With PBEsol, we obtain for the (010) facet of NiCu2Sn4 (C2/m) (thickness t = 6.2 Å) a workfunction of 4.5 eV.
With r2SCAN, we obtain for the (001) facet of Nb5Ru6Pd (Immm) (thickness t = 12.7 Å) a workfunction of 4.6 eV.
With LDA, we obtain for a sheet of NiTe (R3m) (thickness of 3 layers) a workfunction of 4.8 eV.
With HSE06, we obtain for the (001) surface of Nb2MoGe6 (C222) (13.4 Å film) a workfunction of 4.2 eV.
Calculations on a (100) film of LaNi2SnP (thickness t ≈ 11 Å (ordered-cell indices)) with r2SCAN yield a workfunction of 3.8 eV.
Calculations on the (100) facet of Nb2Ti3C5 (C2/m) (thickness t = 8.9 Å) with r2SCAN+D3(BJ)-ATM yield a workfunction of 3.9 eV.
Calculations on the (100) surface of IrIn3 (Pnma) (3.7 Å film) with r2SCAN yield a workfunction of 3.7 eV.
With HSE06, we obtain for a (110) film of MgYPt2 (about 7 Å thick, with Al for the outermost Mg) (remark: doubtful) a workfunction of 3.7 eV.